r²SCAN-D4//ωB97X-D3(BJ) run on gaseous BMe(NMe3), name: methyl(trimethylamine)boron (remark: not checked against measurements) finished: VIE = 5.52 eV, adiabatic ionization potential = 4.96 eV
CCSD(T)//ωB97X-D3(BJ) run on the gas-phase dissociative ionization e⁻ + OSiMe3 → SiMe3⁺ + O + 2 e⁻, parent molecule: trimethylsiloxyl radical (remark: not checked against measurements) finished: Eth (thermochemical, 0 K) = 11.16 eV
r²SCAN+rVV10 run on bare TiN(100) slab, reaction Ru(EtCp)(dmpd) → Ru(dmpd)* + EtCp* (Ru(EtCp)(dmpd) = (2,4-dimethylpentadienyl)(ethylcyclopentadienyl)ruthenium) at a full inhibitor layer of butanal (bound by butanal → C4H7O* + ½ H2; 5.6 per nm²), less one molecule per cell,, cell footprint 1.78 nm² (remark: not checked against measurements; a structure isn't fully relaxed; a surface atom is drawn up, over an unknown barrier; from a constrained structure, not a true saddle; its electronic state is in doubt) finished: ΔETS (vs. separated reactants) = 6.10 eV, activation barrier relative to the adsorbed state = 6.90 eV, increase in TS energy caused by the inhibitor, relative to the uninhibited surface, each at its best site = 5.83 eV
r²SCAN with a full core hole run on amorphous In-Ga-Zn-O (In:Ga:Zn = 1:2:1), O atom (neighbours Ga at 1.85 Å (which has 4 O), Ga at 1.85 Å (4 O), Ga at 2.04 Å (6 O); 2.68 Å from the defect) at an O vacancy (charge +2; the missing O was bonded to 2 In and 1 Ga; nearest metals In at 2.4 Å, Ga at 2.6 Å, Ga at 2.8 Å, In at 3.0 Å and Ga at 3.2 Å), convolved with a 1 eV broadening function, energies calibrated on the observed peak of ZnO (remark: not checked against measurements; a learned potential made the glass) finished: O K-edge XANES peak height (absolute cross section, peak 1 of 3) = 1.42 Mb, σ_peak (O K-edge, 2nd of 3 peaks) = 0.59 Mb, photoabsorption cross-section σ at the 3rd of 3 O K-edge peaks = 0.57 Mb
r²SCAN run on PtAl2 (space group Fm-3m), fluorite-type structure, in tension along [100], other stresses relaxed (remark: past the first instability in r2SCAN) finished: stored elastic energy at 10% elongation = 44.0 meV per atom, stored elastic energy at 12.5% elongation = 66.1 meV per atom, stored elastic energy at 15% elongation = 92.6 meV per atom, stored elastic energy at 17.5% elongation = 123.3 meV per atom, stored elastic energy at 20% elongation = 158.5 meV per atom, stored elastic energy at 22.5% elongation = 198.6 meV per atom
r²SCAN+rVV10 run on amorphous Ta2O5 with 4.7 OH per 100 Å² of surface, reaction O-H* + HfCl4 → O-HfCl3* + HCl at a full inhibitor layer of acetylacetone (enol) (bound by Hacac + OH* → C5H7O2* + H2O; 3.1 per nm²), cell footprint 1.27 nm² (remark: not checked against measurements; one patch of a glass that a learned potential made; the slab has a lower form) finished: ΔETS (vs. separated reactants) = -1.12 eV, activation barrier relative to the adsorbed state = 0.75 eV, increase in TS energy caused by the inhibitor, relative to the uninhibited surface, each at its best site = 0.26 eV, energy change of reaction from isolated reactants to adsorbed products = -1.83 eV, overall energy change of reaction from isolated reactants to isolated products = -1.45 eV
ωB97M-V//ωB97X-D3(BJ) run on gaseous InMe2(StBu), name: (tert-butanethiolato)dimethylindium finished: S 3p contribution to the hole orbital after ionisation without geometry relaxation = 87 %, In 5p contribution to the hole orbital after ionisation without geometry relaxation = 6 %, root-mean-square radius of the orbital emptied on vertical ionisation = 1.5 Å
PBEsol ΔSCF on r²SCAN+rVV10 geometries run on a-SiO2 with CH3 bonded to surface Si at 4.1 groups/nm², C atom (in C5H2F6O2; bonded to O and 2 C, and to C of the surface) of reacted hexafluoroacetylacetone (enol) (turned into C6H5F6O2 (with CH3 from the slab, on Si)), adsorbed at an areal density of 0.69/nm² (remark: not checked against measurements; one small patch, and a learned potential made the glass; other products may be lower) finished: ΔEB(C 1s) vs. C bonded to O and 2 C in Hhfac(g) (heavy-neighbor distances 1.23, 1.43 and 1.54 Å) = -1.49 eV
HSE06 on r²SCAN geometries run on InGaZnO4 (amorphous), O atom (bonded to 1 In, 1 Ga and 2 Zn; 2.74 Å from the defect) at an O vacancy holding one H (charge +1; as H on metal; the missing O was bonded to 2 Ga and 2 Zn; nearest metals Zn at 1.7 Å, Ga at 1.7 Å, Ga at 2.3 Å, Zn at 2.6 Å and Zn at 3.6 Å) (remark: such values missed their lab check; a learned potential made the glass; the sign means little, as η is near 1) finished: nuclear quadrupole coupling constant C_Q of ¹⁷O = -2.48 MHz
ωB97M-V//ωB97X-D3(BJ) run on gaseous Rh(SiCl3)Cl2 (remark: a ground state's spin is unsure) finished: ΔE(singlet → triplet) = 6.4 kJ mol⁻¹
ωB97M-V//ωB97X-D3(BJ) run on gas-phase dissociative ionization e⁻ + SiHEt3 → SiHEt2⁺ + C2H5 + 2 e⁻ (remark: not checked against measurements) finished: Eth (thermochemical, 0 K) = 10.12 eV
r²SCAN with spin–orbit coupling run on Sm-type Li (remark: not checked against measurements) finished: (ρ₀λ)_a, constant mean free path = 9.86 ×10⁻¹⁶ Ω m², product of bulk resistivity and electron mean free path for current along c, with constant mean free path = 9.71 ×10⁻¹⁶ Ω m², product of bulk resistivity and electron mean free path, averaged over current directions, with constant mean free path = 9.80 ×10⁻¹⁶ Ω m²